## single Mg adatom at an A step (with a square microfacet) of Os(0001)
transition-state theory on r2SCAN+rVV10 results
remark: this method missed its lab check on barriers; only a scale, as the barrier is under 3 kT
terrace hopping rate per path at 100 °C: 2.1e+11 s⁻¹
terrace hopping rate per path at 250 °C: 4.4e+11 s⁻¹
terrace hopping rate per path at 400 °C: 6.5e+11 s⁻¹

## single B adatom on bare Ti-terminated TiN(111)
r2SCAN+rVV10 results
remark: not checked against measurements; the slab's magnetism may be an artefact
adatom binding energy relative to the free atom (negative = bound): -5.684 eV

## hafnia (#29), Si_Hf–V_O pair, charge -1, spin 1/2, on the O site with 3 Hf at a mean 2.10 Å, about C1 symmetry, nucleus: Si with 2 O at 1.74 to 1.75 Å, part of the defect and with the most spin
HSE06 hybrid DFT results
remark: the electron may be partly the host's own; the isotropic part lacks core polarization
smallest-magnitude principal value of the ²⁹Si hyperfine tensor: -632 MHz
²⁹Si principal hyperfine coupling constant (intermediate in magnitude): -640 MHz
largest-magnitude principal component of A(²⁹Si): -816 MHz

## wurtzite ZnO (P63mc), Br on O's site, charge +1, no free-carrier scattering, 1e20 defects/cm³
PBEsol (partly with r2SCAN force constants) + T-matrix and Boltzmann transport results
remark: the same calculation in r2SCAN missed its lab check on dopants that give free carriers
average phonon-defect scattering rate at 1.5 THz due to the mass difference only: 1.1 ns⁻¹
average phonon-defect scattering rate at 2 THz due to the mass difference only: 4.7 ns⁻¹
average phonon-defect scattering rate at 3 THz due to the mass difference only: 15 ns⁻¹
average phonon-defect scattering rate at 4 THz due to the mass difference only: 8.4 ns⁻¹

## pentatitanium trisilicide (#193), B diffusing interstitially, along [001], the fastest diffusion direction, p(B2H6) = p(H2) = 1 bar, assuming a dilute solution and no compound formation
PBEsol + harmonic transition-state theory on rescaled r2SCAN geometries and vibrations results
remark: not checked against measurements; beyond the dilute limit, so only a formal value
log10 permeability in atoms/(m·s) at 100 °C: 6.0
log10 permeability in atoms/(m·s) at 400 °C: 15.6
log10 permeability in atoms/(m·s) at 800 °C: 20.2

## interstitial Mn inside the layer in free-standing monolayer 2H-MoSe2
rev-vdW-DF2 results
remark: the same atoms are lower as another defect; not checked against measurements
binding energy of the free neutral atom to the sheet (positive if bound): 0.97 eV

## organosilicate glass (SiCOH) with one methyl group to each Si (modelled as Si22C22O33H66), reaction Si-CH3 + HBr → Si-Br + CH4 of one molecule with one Si-CH3 bond, at one 1.84 Å bond picked as typical, with the attacked Si bonded to 3 O and 1 C, and the leaving C to 3 H and 1 Si at angles of 109°, 112° and 112° to the bond, at the transition state
r2SCAN+rVV10 results
remark: the glass is a bond-switching model
magnitude of the imaginary frequency with all other glass atoms fixed: 147 1/cm
Si···C separation of the attacked centre and the leaving atom: 2.34 angstrom
r(Si_attacked–Br_molecule): 2.99 angstrom
Br(molecule)–H(transferred) distance: 2.14 angstrom
C(leaving)–H(transferred) distance: 1.17 angstrom

## gallium(III) arsenide (#216), substitutional Bi on the As site at the Ga core of the vacancy Frank partial, partial with b = 1/3⟨111⟩ bounding a (111) stacking fault, ξ ∥ ⟨110⟩, lowest-energy core of those found, 1 defect per 16.0 Å of line length
r2SCAN meta-GGA results
dNN(Bi) at the dislocation core, q = 0: 2.71 angstrom
Löwdin charge on Bi at the dislocation core in charge state 0: 0.17 e
distance from the dislocation core center to the most stable site, q = 0: 5.3 angstrom
excess Voronoi volume, in the undecorated dislocation core, of the lowest-energy site for defect charge 0: 14.7 %

## a-In–Ga–Zn–O with cation ratio In:Ga:Zn = 2:1:3, In atom (with a share of the trapped electrons; neighbours O at 2.12, 2.28, 2.34, 2.38 and 2.43 Å; nearest metal Zn at 2.77 Å; 2.74 Å from the defect) at interstitial H (charge -1; as a hydroxyl; nearest metals Zn at 2.5 Å, In at 2.5 Å, Zn at 2.5 Å, Zn at 2.6 Å and In at 2.7 Å)
r2SCAN meta-GGA results
remark: not checked against measurements; a learned potential made the glass; it may ionize in a larger cell; metals trap two of the electrons, and in HSE06 such forms are almost never as stable as charge +1; without the cell's charged background, about 0.2 eV higher per unit of positive charge; with the core hole its sign may differ
In 1s binding energy shift in the initial-state approximation, relative to the In mean in the pristine film: 0.00 eV
initial-state contribution to the In 1s binding energy shift, referenced to the same atom with no defect present: 0.18 eV

## NbB2 (P6/mmm), Ge migration by the vacancy mechanism, on Nb's site, paired with a vacancy of Nb
r2SCAN meta-GGA results
Bader atomic charge of germanium in the transition-state configuration: 0.48 e
Ge magnetic moment at the saddle point: 0 μ_B
transition-state relaxation volume: 3.9 Å^3
shortest Ge–B separation in the transition-state geometry: 2.19 angstrom
shortest Ge–Nb separation in the transition-state geometry: 2.47 angstrom

## Ti2AlN (P63/mmc), Os on Ti's site
PBEsol on r2SCAN geometries results
remark: not checked against measurements
heat of solution of osmium (references: bulk Os and bulk Ti): 2.78 eV

## a-InGaZnO4 at a low density of 5.53 g/cm³, O atom (of those within 4 Å) whose 1s level changes most at an O vacancy holding one H (charge -1; with two electrons trapped on metals)
r2SCAN ΔSCF results
remark: not checked against measurements; a learned potential made the glass; without the cell's charged background, about 0.2 eV higher per unit of positive charge; some sites may ionize in a larger cell; some sites aren't minima in HSE06; some sites include a lasting rearrangement of the glass; most sites are probably less stable than at charge +1
site-averaged O 1s CLS (29 sites, site BE minus mean O BE in the defect-free film): -0.30 eV
O 1s chemical shift with respect to the average O 1s binding energy in the defect-free film, lowest of 29 sites: -1.27 eV
ΔBE(O 1s) relative to the O mean in the defect-free film (max of 29 sites): 0.91 eV
average O 1s binding energy of the 3 sites bonded to 2 In and 2 Zn minus the average for O in the defect-free film: -0.53 eV

## gaseous RhCp(PMe3), name: (cyclopentadienyl)(trimethylphosphine)rhodium
G0W0@ωB97X-D3(BJ)//ωB97X-D3(BJ) results
remark: not checked against measurements; a ground state's spin is unsure
ionisation energy of occupied level 13, counted from the highest, degenerate levels grouped: 10.8 eV
ionisation energy of occupied level 14, counted from the highest, degenerate levels grouped: 12.0 eV
ionisation energy of occupied level 15, counted from the highest, degenerate levels grouped: 12.6 eV
ionisation energy of occupied level 16, counted from the highest, degenerate levels grouped: 12.9 eV
ionisation energy of occupied level 17, counted from the highest, degenerate levels grouped: 13.2 eV
ionisation energy of occupied level 18, counted from the highest, degenerate levels grouped: 13.4 eV

## bare AlN(10-10) surface, F atom (bonded to C, and to Al of the surface) of intact adsorbed octafluorocyclobutane, coverage = 1.08/nm2
r2SCAN+rVV10 results
interatomic distance between bonded F and C atoms: 1.38 angstrom
bond length between adsorbate F and surface Al: 2.15 angstrom
vertical offset Δz from the highest non-H atom of the pre-adsorption surface: 1.9 angstrom

## a-In–Ga–Zn–O with cation ratio In:Ga:Zn = 5:1:3, O atom (bonded to 2 In and 2 Zn; to 1 In and 2 Zn without the defect; 2.61 Å from the defect) at an O vacancy with one H 3.7 Å away (charge +1; as H on metal; the missing O was bonded to 3 In and 1 Zn; the metals nearest to the vacant site are Zn at 1.6 Å, In at 2.1 Å, In at 2.6 Å, Zn at 3.0 Å and In at 3.0 Å)
r2SCAN meta-GGA results
remark: such values missed their lab check; a learned potential made the glass
C_Q(¹⁷O): -2.18 MHz
electric field gradient asymmetry parameter: 0.64

## unpassivated (110) face of rutile-structured SnO2, ordered monolayer of the phosphonic acid C6H2F5O3P (R-PO(OH)2 → RPO3H* + H*, R = pentafluorophenyl, H* on a surface anion), 3.11 molecules/nm², 2 per cell
rev-vdW-DF2 results
remark: sensitive to the slab's thickness; protons moved, so the layer isn't quite the equation's product
mean count of surface attachment bonds: 1.5 per molecule
mean bond length between adsorbate O and surface Sn: 2.09 angstrom

## trimolybdenum silicide (#223), Cr3Si-type crystal, [100] shear loading on (011), cell otherwise free to relax
r2SCAN meta-GGA results
τ_true(γ = 21%): 21.4 GPa
τ_true(γ = 24.5%): 23.1 GPa

## amorphous In-Ga oxide (In:Ga = 2:1), O atom (bonded to 4 In; 3.60 Å from the defect) at an O vacancy (charge 0; the missing O was bonded to 2 In and 1 Ga; nearest metals Ga at 1.5 Å, In at 1.9 Å, In at 2.4 Å, In at 3.2 Å and Ga at 3.3 Å)
LAK on r2SCAN geometries results
remark: such values missed their lab check; a learned potential made the glass
C_Q(¹⁷O): 2.52 MHz

## reaction Cu(hfac)(vtms)* → Cu(CF3C(O)CC(CF3)O)(vtms)* + H* on Cu(111), hfac: hexafluoroacetylacetonate, vtms: vinyltrimethylsilane, SiC5H12
harmonic transition-state theory on optB88-vdW//rev-vdW-DF2 results
remark: the same calculation in rev-vdW-DF2 missed its lab check on barriers
log10 kf(200 °C) in s⁻¹: -11.0
log10 kf(300 °C) in s⁻¹: -6.9
log10 kf(400 °C) in s⁻¹: -4.0
common logarithm of the rate constant of the back reaction in s⁻¹ per site, at 300 °C and unit coverages: -2.0
log10 of the reactive sticking coefficient at 300 °C: -11.0

## Al occupying Ti sites at the (101) twin plane in C54 TiSi2, solute loading 1.24 atoms nm⁻², a the shortest axis, c the longest
r2SCAN + Landauer transport results
remark: this method missed its lab check on pure metals' clean boundaries; may not be converged
solute-induced increase in specific grain boundary resistance: 0.173 fΩ m²
AR: 1.15 fΩ m²
⟨R⟩, average electron reflection probability: 42.6 %
G/A (Landauer): 0.3692 ×10¹⁵ S/m²

## reaction Ru(cymene)(chd)(g) + 69/4 O2(g) → Ru(s) + 16 CO2(g) + 17/2 H2(g) + 5/2 H2O(g), chd: 1,3-cyclohexadiene, cymene: p-cymene
ωB97M-V with measured sublimation enthalpies results
remark: this method missed its lab check
reaction enthalpy at 298 K: -71.35 eV

## GeSe in the amorphous state, reaction Ge-Se + CH3OH → Ge-OCH3 + H-Se of one molecule with one Ge-Se bond, at one 2.41 Å bond picked for a low transition state and for a low product, with the attacked Ge bonded to 1 Se and 3 Ge, and the leaving Se to 2 Ge at an angle of 113° to the bond
PBE0-D3(BJ) on r2SCAN+rVV10 geometries results
remark: a learned potential made the glass; the attacked bond doesn't fully break
computed Eg(Γ) at the transition state: 1.93 eV
computed Eg (supercell, Γ, product state): 2.00 eV

## P21/c monoclinic phase of ZrO2 with Eu dopants at 12.5% of cation sites and charge-neutralizing O vacancies at 3.12% of sites, 0 GPa, Zr28Eu4O62 quasirandom supercell, single configuration
DFT-LDA results
remark: not checked against measurements
ε∞ (mean): 5.14

## I adsorbed on clean InP(110), coverage 8.2 nm⁻², reaction 1/2 I2(g) → I(surface), surface unit cell of 1.47 nm²
r2SCAN+rVV10 results
remark: this method missed its lab check on metals; a rebuilt layer, which a real surface needn't reach
average reaction energy from zero to this coverage: -1.23 eV
mean reaction energy between 5.4 nm⁻² and this coverage: -0.90 eV